r2SCAN meta-GGA run on Ca2Au3 (P4/mbm) finished: L* = 81, a* = 3, CIELAB b* = 3, C* (CIELAB color) = 4
r2SCAN meta-GGA run on LaY2Sc2 (P4/mbm) finished: L* = 82, a* = -2, CIELAB b* = 1, C* (CIELAB color) = 2
r²SCAN+rVV10 run on SnSbTe4 (C2/m) finished: L* = 84, a* = 0.00, CIELAB b* = -1, C* (CIELAB color) = 1
r2SCAN meta-GGA run on Cu₂PtGa (F4̄3m, no. 216) finished: L* = 82, a* = -1, CIELAB b* = 11, C* (CIELAB color) = 11
r2SCAN meta-GGA run on Y₃Zn₉Ge₂ (Immm, no. 71) finished: L* = 81, a* = -2, CIELAB b* = 0.00, C* (CIELAB color) = 2
r2SCAN meta-GGA run on AgAsSeS (Pm, no. 6) finished: L* = 69, a* = 0.00, CIELAB b* = 4, C* (CIELAB color) = 4
r2SCAN meta-GGA run on Y₄Pt₃Ag (Pm, no. 6) finished: L* = 72, a* = 3, CIELAB b* = -1, C* (CIELAB color) = 3
r2SCAN meta-GGA run on LaZr₂Ag (P4mm, no. 99) finished: L* = 83, a* = -2, CIELAB b* = 5, C* (CIELAB color) = 6